First-principles data

| Crystal | Symmetry | Method | Result |
|---|---|---|---|
| C5H7N9 | Pc | r²SCAN+rVV10 | first-neighbor distance r(H–N) 1.01 Å; first-neighbor distance r(C–N) 1.15 Å; shortest N–N bond length 1.32 Å |
| La3Mg3Ir2Pd | P-62m | DFT (r2SCAN) | imaginary dielectric function ε2 (interband only) at 3 eV 13; imaginary dielectric function ε2 (interband only) at 5 eV 7.0 |